the Si–N bond-breaking reaction between H3PO4 and SiF2-NH in the Si3N4 model ring SiF2NH(SiH2NH)3 under aqueous conditions (3 further explicit waters, etchant at 1 mol/L, a second alternative to the lowest path found, associative path) was studied in ωB97M-V/SMD//B3LYP-D4 (remark: this method missed its lab check; ωB97M-V's Si-N barriers are far below those from measured etch rates), where its maximum Gibbs energy rise from the reactants or any minimum to a later transition state at 25 °C equals 61.1 kJ/mol.
aqueous-phase Si–Br bond breaking by F⁻ attack on a Si(SiH3)3–Br cluster representing silicon after halogen etching (3 further explicit waters, etchant at 1 mol/L, associative path) was studied in ωB97M-V/SMD//B3LYP-D4 (remark: this method missed its lab check; rough, as its top isn't a saddle), where its maximum Gibbs energy rise from the reactants or any minimum to a later transition state at 25 °C equals 35.6 kJ/mol, its lg(k/s⁻¹) per bond from Eyring theory at 25 °C and c(etchant) = 1 mol/L equals 6.6 and its log_10 of the per-bond second-order Eyring rate constant (M⁻¹ s⁻¹) at 25 °C in the dilute limit equals 6.6.